Computed values

We ran r2SCAN+D3(BJ) on CuMg (P4/mmm) and found that its ρ0 × λ (∥ c) is 8.329 10⁻¹⁶ Ω m².
We ran r2SCAN on GaAu2Ba (R-3m) (at the lattice parameters of BaCu2Ga) and found that its ρ0 × λ (∥ c) is 35.84 10⁻¹⁶ Ω m².
We ran r2SCAN on Sc2Pt3Zn (P-3m1) and found that its ρ0 × λ (∥ c) is 10.28 10⁻¹⁶ Ω m².
When AlIn2 (P4/mmm) is calculated with r2SCAN, the ρ0 × λ (∥ c) is 7.864 10⁻¹⁶ Ω m².
We ran r2SCAN on SnNi2Pd (P4/mmm) and found that its ρ0 × λ (∥ c) is 27.09 10⁻¹⁶ Ω m².
We ran r2SCAN on Ca2Pd3Ga (R-3m) and found that its ρ0 × λ (∥ c) is 10.33 10⁻¹⁶ Ω m².
When AlB2-type ZrB2 (P6/mmm) is calculated with PBEsol, the ρ0 × λ (∥ c) is 24.01 10⁻¹⁶ Ω m².
We ran r2SCAN on GaInMg2Ba (I4mm) and found that its ρ0 × λ (∥ c) is 14.55 10⁻¹⁶ Ω m².